Zr3W3N in Fd-3m was studied in r²SCAN, where its net moment equals 0.0 μB per atom. SrPt2As2 in P21/c was studied in r²SCAN, where its net moment equals 0.0 μB per atom. LiPd8Sb2 in Immm was studied in r²SCAN, where its net moment equals 0.0 μB per atom. Within r²SCAN, ordered YSe0.2S0.8 in I4/m is found to have a net moment of 0.0 μB per atom. Within r²SCAN, CoNiSi4 in R-3m is found to have a net moment of 0.0 μB per atom. Within r²SCAN, orthorhombic strontium stannate in Pnma is found to have a net moment of 0.0 μB per atom. CrFeAs2 in Pnnm was studied in r²SCAN (remark: the magnetic order is undecided), where its net moment equals 1.4 μB per atom. Within r²SCAN, Ra2MnZn2As2O2 in I4/mmm (remark: the magnetic order is undecided) is found to have a net moment of 0.5 μB per atom. Cu6ZnFe2Sn3S12 in I-4 was studied in r²SCAN, where its net moment equals 0.0 μB per atom. Within r2SCAN+rVV10, CaMgF4 in C2/c is found to have a net moment of 0.0 μB per atom. Mg2Ir2Ge in C2/c was studied in r²SCAN, where its net moment equals 0.0 μB per atom. Within DFT-LDA, Heusler Pd2HfIn is found to have a net moment of 0.0 μB per atom. La2O in P4/mmm was studied in r²SCAN, where its net moment equals 0.0 μB per atom. Within HSE, BaAl2Ti2O8 in P-3 is found to have a net moment of 0.0 μB per atom. Within r2SCAN+U, SnVO4 in I41md is found to have a net moment of 0.0 μB per atom. TaNb2VTe8 in P-1 was studied in r²SCAN (remark: the magnetic order is undecided), where its net moment equals 0.2 μB per atom. AgHg2BS4 in Pmn21 was studied in r²SCAN, where its net moment equals 0.0 μB per atom. Nd(HCO2)(SO4)·H2O in P41 was studied in r2SCAN+rVV10 (remark: 4f moments left out), where its net moment equals 0.0 μB per atom. Sr2NdMn2O7 in I4/mmm was studied in r²SCAN (remark: 4f moments left out; the magnetic order is undecided), where its net moment equals 0.6 μB per atom. K2LiInAs2 in Cmce was studied in r²SCAN, where its net moment equals 0.0 μB per atom. Within vdW-DF3-opt2, molybdenum ditelluride (MoTe2) in P21/m is found to have a net moment of 0.0 μB per atom. MnSn2O6 in P42/mnm was studied in HSE, where its net moment equals 0.3 μB per atom. PbTe2 in I4/mcm was studied in r²SCAN, where its net moment equals 0.0 μB per atom. RuBe4 in Cmcm was studied in GGA-PBEsol, where its net moment equals 0.0 μB per atom. Within r²SCAN, YFe2Ge2 in I4/mmm is found to have a net moment of 1.1 μB per atom. AgCu2PSe4 in I-42m was studied in r²SCAN, where its net moment equals 0.0 μB per atom. Ca4Al2Si2O11 in C2 was studied in r2SCAN+rVV10, where its net moment equals 0.0 μB per atom. Sn2Te3 in R-3m was studied in optB86b-vdW, where its net moment equals 0.0 μB per atom. Ba4As3 in I-43d was studied in r2SCAN+rVV10, where its net moment equals 0.0 μB per atom. cesium lead iodide (CsPbI3) in Pnma was studied in HSE06+D3, where its net moment equals 0.0 μB per atom. Within r²SCAN, Cs3BP2 in C2/c is found to have a net moment of 0.0 μB per atom. Within r²SCAN, CuCrTiSe4 in Imma is found to have a net moment of 0.0 μB per atom.